{"compound": "Hf(MeCp)2Me(OMe) adsorbed on bare Co(0001)", "system": "coverage 0.68 per nm², intact", "method": "rev-vdW-DF2", "remark": "the same calculation in r2SCAN+rVV10 missed its lab check; at best metastable, as a reacted form is lower in r2SCAN+rVV10", "adsorption energy (negative if bound) [eV]": -1.26}
{"compound": "gas-phase reaction FeCl₂(CO)⁻ → FeCl(CO) + Cl⁻", "method": "ωB97M-V//ωB97X-D3(BJ)", "remark": "not checked against measurements", "dissociation energy at 0 K [eV]": 2.40}